Computed values

Calculations on the formation of Hf(CH₃)* and CH₄* from Hf(CH₃)₂* and H* on the silicon-terminated HfSi(210) surface (indexed with b < c < a) with RPBE//rev-vdW-DF2 (remark: the saddle is only one stage's, and another may be higher; a lower minimum lies just before the saddle; DFT didn't follow the whole path) yield an activation barrier from the separately adsorbed reactants of 0.94 eV.
With r²SCAN+rVV10//rev-vdW-DF2, we obtain for Al(CH₃CH(CH₂)CH₃)3* + CuI* → Al(CH₃CH(CH₂)CH₃)3I* + Cu* on the Al/Cu-terminated (101) surface of θ-CuAl₂ (remark: the same calculation in rev-vdW-DF2 missed its lab check; only an estimate, as no saddle converged) an activation barrier from the separately adsorbed reactants of 0.44 eV.
Calculations on the reaction Rh(acac)(cod)* + O* → Rh(cyclo[CCH2CH2CHCHCH2CH2CH])(acac)* + OH* on Rh(100) (acac: acetylacetonate, cod: 1,5-cyclooctadiene) with optB88-vdW//rev-vdW-DF2 (remark: the same calculation in rev-vdW-DF2 missed its lab check) yield an activation barrier from the separately adsorbed reactants of 0.51 eV.
With RPBE//rev-vdW-DF2, we obtain for the CH₃CH* + O* → CH₃C* + OH* step on the (111) surface of Pt (remark: the path may rise further; only an estimate, as no saddle converged) an activation barrier from the separately adsorbed reactants of 1.10 eV.
With r²SCAN+rVV10//rev-vdW-DF2, we obtain for the reaction HfCp2Cl2* + H* → HfCpCl2* + CpH* on Hf/N-terminated HfN(100) (remark: the same calculation in rev-vdW-DF2 missed its lab check; a lower minimum lies just before the saddle; only an estimate, as no saddle converged) an activation barrier from the separately adsorbed reactants of 1.11 eV.
With r²SCAN+rVV10//rev-vdW-DF2, we obtain for the reaction TiF4* + SiI3* → TiF3* + SiFI3* on Si-terminated C49-TiSi2(021) (axes a < c < b) (remark: the same calculation in rev-vdW-DF2 missed its lab check; the surface itself rearranges; an adsorbate has partly split; further bonds break past the saddle) an activation barrier from the separately adsorbed reactants of 0.50 eV.
Calculations on SiBr* + H* → HBr* + Si* on Mo₅Si₃ (110), Si-terminated surface with RPBE//rev-vdW-DF2 yield an activation barrier from the separately adsorbed reactants of 2.02 eV.
Calculations on the reaction Ru(PhEt)(chd)* + O* → Ru(chd)* + cyclo[C(CH2CH3)(O)CHCHCHCHCH]* on Ru(0001) precovered with 5.0 O per nm² (1.59 nm² cell, PhEt: ethylbenzene, chd: 1,3-cyclohexadiene) with r²SCAN+rVV10//rev-vdW-DF2 (remark: the same calculation in rev-vdW-DF2 missed its lab check on clean surfaces' barriers; only an estimate, as no saddle converged) yield an activation barrier from the separately adsorbed reactants of 2.50 eV.